Simulation summary

wurtzite GaN with 41.7% Gd on the cation sublattice, stress-free, one quasi-random Ga28Gd20N48 cell, lowest unconstrained path found for polarization reversal in 48 formula units by LDA (remark: not checked against measurements) → polarization switching barrier 47.2 meV per formula unit